Task: estimate the vdW-DF result for the neutral O vacancy (site 3 of 3) in ScGeNbO6 (P42nm) (relative to the pure elements, supercell of 36 atoms) (remark: doubtful: it includes the strain energy of another functional's geometry).
Answer: defect formation energy 3.96 eV

Q: What does AM05 give for a neutral Li interstitial defect in Pb7SSe4Te2 (C2/m) (relative to the pure elements, supercell of 42 atoms) (remark: doubtful: it includes the strain energy of another functional's geometry)?
A: The defect formation energy is -0.50 eV.

Q: What does HSE06 hybrid DFT give for a neutral Ge interstitial in Ge2Si5 (I-4m2) (70-atom cell, Ge-rich) (remark: doubtful: it includes the strain energy of another functional's geometry)?
A: The defect formation energy is 4.77 eV.

Q: What does DFT (PBEsol) give for a neutral Au antisite on the La site in La2AgAu3Sn4 (P-4m2) (relative to the pure elements, supercell of 30 atoms)?
A: The defect formation energy is 3.76 eV.

Q: What does PET-OMat-S (machine-learned potential) give for a neutral Au antisite on the La site in La2Au3Zn6 (P31m) (relative to the pure elements, supercell of 33 atoms)?
A: The defect formation energy is 2.29 eV.

Task: estimate the DFT (PBEsol) result for the neutral Br vacancy in a sheet of RhPoBr (relative to the pure elements, supercell of 36 atoms).
Answer: defect formation energy 2.58 eV

Task: estimate the r2SCAN meta-GGA result for the neutral N vacancy in LaSc2NO2 (P-3m1) (relative to the pure elements, supercell of 24 atoms).
Answer: defect formation energy 4.96 eV

Q: What does DFT (PBEsol) give for the neutral Sr vacancy (site 1 of 2) in Sr3TaTi2O9 (P-3m1) (relative to the pure elements, supercell of 30 atoms)?
A: The defect formation energy is 3.81 eV.

Task: estimate the PET-MAD-S 1.6 (machine-learned potential) result for a neutral Sc antisite on the Sn site (next to 4 Sc and 8 Sn) in LaScSn6 (P4/mmm) (relative to the pure elements, supercell of 32 atoms).
Answer: defect formation energy -1.66 eV

Q: What does SOGGA give for the neutral Ga vacancy in Hf5IrGa2 (Fmmm) (relative to the pure elements, supercell of 32 atoms) (remark: doubtful: it includes the strain energy of another functional's geometry)?
A: The defect formation energy is 2.51 eV.

Q: What does HSE06+D3(BJ) give for a neutral F interstitial defect in Zr2WMoS8 (Pmm2) (relative to the pure elements, supercell of 24 atoms) (remark: doubtful: it includes the strain energy of another functional's geometry)?
A: The defect formation energy is -1.36 eV.

Task: estimate the r2SCAN meta-GGA result for a neutral Au self-interstitial in MnAuO3 (P21/m) (relative to the pure elements, supercell of 30 atoms) (remark: not the ground state).
Answer: defect formation energy 3.66 eV